{"compound": "Ta2W2Se7Te", "space_group": "Pm", "system": "Sc_{Ta} center (next to 5 Se and 1 Te), 1 of 4 replaced", "method": "BEEF-vdW", "remark": "doubtful: it includes the strain energy of another functional's geometry", "substitution energy [eV]": -0.43}
{"compound": "Mg2Sc2MnS6", "system": "(110) film, about 10 Å thick (on the ordered crystal's own axes)", "method": "mBEEF", "ionization energy [eV]": 5.42}
{"compound": "CaZr5N6", "space_group": "C2/m", "method": "HSE06", "density of states within about 0.4 eV of the Fermi level [states/eV per atom]": 0.227}
{"compound": "TiCrIrZn", "space_group": "F-43m", "method": "MACE-MPA-0 (machine-learned potential)", "volume [Å³/atom]": 14.2}
{"compound": "Ba5Nb4O15", "space_group": "P-3m1", "method": "optB88-vdW", "remark": "doubtful: it includes the strain energy of another functional's geometry", "energy of formation [eV/atom]": -3.31}
{"compound": "ZrP2O6F2", "space_group": "P-3m1", "system": "freestanding sheet, 2-layer stack", "method": "r²SCAN+D3(BJ)", "electron affinity [eV]": 3.45}
{"compound": "Mn6Ge2P", "space_group": "P-62m", "method": "HSE06", "density of states within about 0.2 eV of the Fermi level [states/eV per atom]": 0.402, "spin polarisation near the Fermi level [%]": -10.18, "largest spin moment on one atom [μB]": 3.689}
{"compound": "Pd2Au2Cu", "space_group": "C2/m", "method": "AM05", "remark": "doubtful: the average over energy may be far from the value at the Fermi level itself, and can even change the other way", "density of states within about 0.4 eV of the Fermi level [states/eV per atom]": 0.540}
{"compound": "Ca2Mg3La", "space_group": "P4/mmm", "method": "MACE-MPA-0 (machine-learned potential)", "lowest optical phonon at the zone centre (negative if imaginary) [cm⁻¹]": 70.67}
{"compound": "NiV2F12", "space_group": "P-1", "system": "Ni_{V}[0] center, vs. pure elements, 45 atoms/cell", "method": "r²SCAN+rVV10", "remark": "doubtful", "defect formation energy [eV]": 9.18}
{"compound": "MnAu6Ag2(0 0 1)", "space_group": "C2/m", "system": "16.4-Å-thick slab", "method": "r2SCAN", "mean distance to the nearest neighbour [Å]": 2.847, "distance between the film's outermost nuclei [Å]": 15.42, "shortest distance between two atoms [Å]": 2.816}
{"compound": "Mg3BN3", "space_group": "P4/mmm", "system": "(110) surface, 6.5 Å film", "method": "r2SCAN", "ionization energy [eV]": 3.96}
{"compound": "ScMnGe", "space_group": "P4/nmm", "system": "(001) surface, 13.4 Å film", "method": "HSE03", "density of states within about 0.2 eV of the Fermi level [states/eV per atom]": 0.360, "spin polarisation near the Fermi level [%]": -61.61, "largest spin moment on one atom [μB]": 3.771}
{"compound": "Zr4N3", "space_group": "C2/m", "system": "H_{i}[0] center, 42 atoms per supercell", "method": "r²SCAN+SOC", "density of states within about 0.4 eV of the Fermi level [states/eV per atom]": 0.359}
{"compound": "In3AlAs4", "space_group": "Amm2", "system": "Ga substituting for In (site 1 of 2), 1 in 12", "method": "PBEsol", "substitution energy [eV]": -0.18}
{"compound": "Sn2Ge6Se6TeS", "space_group": "Imm2", "method": "r2SCAN", "volume [Å³/atom]": 24.5}
{"compound": "Sc5Bi4Se", "system": "(001)-oriented film, roughly 15 angstroms thick, using the ordered phase's crystallographic axes, outermost bismuth atoms replaced by arsenic", "method": "r2SCAN", "density of states within about 0.2 eV of the Fermi level [states/eV per atom]": 0.308}
{"compound": "Hf2Al", "space_group": "P63/mmc", "method": "HSE06", "elastic Debye temperature [K]": 307.3}
{"compound": "Hf3Ti2C5", "space_group": "C2/m", "system": "Ag substituting for Ti, 1 in 6", "method": "r2SCAN", "density of states within about 0.4 eV of the Fermi level [states/eV per atom]": 0.226}
{"compound": "Ta3Sn", "space_group": "Pm-3n", "method": "HSEsol", "density of states within about 0.4 eV of the Fermi level [states/eV per atom]": 0.781}
{"compound": "Ca2Pd4InSb3", "space_group": "P-4m2", "system": "Sb_{Ca}[0] center, vs. pure elements, 30 atoms/cell", "method": "r2SCAN", "defect formation energy [eV]": 2.91}
{"compound": "SnZnHg2S4", "space_group": "P-42m", "method": "HSE06", "remark": "doubtful: the cell and its end members may not have kept one structure", "energy of mixing from SnHg3S4 and SnZn3S4 in the P-43m structure [meV/atom]": -3.335}
{"compound": "Cd2Zn3Se2Te3", "space_group": "Cm", "method": "r2SCAN", "energy of formation [eV/atom]": -0.65}
{"compound": "Ca2SnGeTe4", "space_group": "P2/m", "system": "Pb_{Sn} center, 1 of 4 replaced", "method": "r²SCAN+rVV10", "substitution energy [eV]": -0.47}